Computed values

molybdenite (molybdenum(IV) sulfide) (P63/mmc), Cl(S)-H(i) pair, 2H polytype, at the measured lattice, charge 0, atom: Cl with 2 Mo at 2.53 Å and 6 S at 2.85 to 3.26 Å, part of the defect by r2SCAN meta-GGA => net Bader charge on Cl in the ground state -0.48 e
short-circuited capacitor of tetragonal P4mm PbTiO3(001) with Ni-terminated NiAl(001) electrodes, 17 cation layers, TiO2-terminated, CsCl-type NiAl strained to match the film, abrupt interfaces, single domain by PBEsol on r²SCAN+rVV10 geometries (remark: not checked against measurements; carriers spilled into the film in r2SCAN+rVV10, so barriers and fields reflect a pinned band edge, not the interface) => electric field across the film thickness (negative when opposing the polarisation) -3.0 MV/cm
reaction [Zn(H2O)6]²⁺ + C2O4²⁻ ⇌ [Zn(C2O4)(H2O)4] + 2 H2O in aqueous solution, ligand, in any protonation state: oxalate by ωB97M-V/SMD//B3LYP-D4 with no outer waters (remark: this method missed its lab check; the method's mean absolute error on like measurements is 8.1 log units) => log K for binding at 25 °C 13.4, Δ_rG° at 25 °C -76.5 kJ/mol
Bi-doped tetragonal (P42/nmc) HfO2 with Bi on 12.5% of cation sites and compensating vacancies on 3.12% of O sites, fully relaxed Hf28Bi4O62 supercell, one special quasi-random structure by HSE06 on r²SCAN+rVV10 geometries (remark: not checked against measurements; the tetragonal cell is distorted, and is tetragonal only on average) => ΔE_HOMO relative to the polar Pca2_1 phase, aligned at the anions -0.35 eV, conduction band edge relative to that of the polar Pca21 phase, with levels aligned at the anions 0.47 eV
gas-phase reaction AlBr3(NCMe) → AlBr3 + MeCN, NCMe: acetonitrile by a collision-limit estimate on ωB97M(2)//PBE0-D3(BJ) (remark: not checked against measurements) => log10 of the upper-bound first-order rate constant (s⁻¹) in the high-pressure limit at 200 °C 5.1, log10 of the upper-bound first-order rate constant (s⁻¹) in the high-pressure limit at 300 °C 7.3, log10 of the upper-bound first-order rate constant (s⁻¹) in the high-pressure limit at 400 °C 8.9
alpha-quartz silicon dioxide, Fe(Si), charge -2, spin 2, about C2 symmetry, nucleus: Si with 4 O at 1.55 to 1.65 Å, 3.14 Å from the atom with the most spin, mean of 2 alike by HSE06 hybrid DFT (remark: the isotropic part lacks core polarization) => weakest principal silicon-29 hyperfine coupling -2.48 MHz, ²⁹Si hyperfine parameter A_2 (principal values ordered by magnitude) -2.88 MHz, ²⁹Si principal hyperfine coupling constant of largest magnitude -4.03 MHz
a-Si3N4 (NH2 areal density = 4.3 nm⁻², NH areal density = 4.3 nm⁻²), etch step (*N)3Si(NH2) + H2O(g) → (*N)2Si(NH2)(OH) + *NH (H2O breaking the Si-N back bond), reaction site: Si, initial bonds to N: 1.72, 1.75, 1.77 and 1.77 Å, bond broken: 1.77 Å, cell area: 1.16 nm² by r²SCAN+rVV10 (remark: one patch of a glass that a learned potential made; one site of one small amorphous model; the surface is metastable, as it has a lower form) => pre-reaction highest occupied energy level of the slab with respect to vacuum -4.52 eV, slab conduction band minimum (CBM) including surface states, relative to vacuum, before reaction -0.78 eV
Ge-for-Zr substitution at the (010)-plane 180° ferroelectric domain wall in o-phase (Pca2_1) ZrO2, tetragonal mode preserved across the wall, polar layers in registry, charge state 0, defect at (0, 0, 0) in the nonpolar parent cell, one defect per 54 Å² of wall by PBEsol on r²SCAN+rVV10 geometries (remark: not checked against measurements; the wall slides freely from some places) => defect binding energy at the domain wall, where positive values favor binding 0.607 eV